Simulation summary

compound  symmetry  case  functional  remark  result
TiZn<sub>3</sub>(0001) surface  P6<sub>3</sub>/mmc  10.7 Å film  DFT-HSE06  -  density of states within about 0.2 eV of the Fermi level 0.496 states/eV per atom
NbRh  P2/m  titanium substitutional on niobium (TiNb) (site 1 of 2), 1 in 12  SevenNet-l3i5 (machine-learned potential)  -  substitution energy -0.7 eV
PdAl<sub>2</sub>  Fm-3m  antimony substitutional on palladium (SbPd), 1 in 16  DFT-PBEsol  doubtful  density of states within about 0.4 eV of the Fermi level 0.345 states/eV per atom
BaSrCdAs<sub>2</sub>(100) surface  Cmc2<sub>1</sub>  4.5 Å film  DFT-r2SCAN  -  surface energy 0.7 J/m²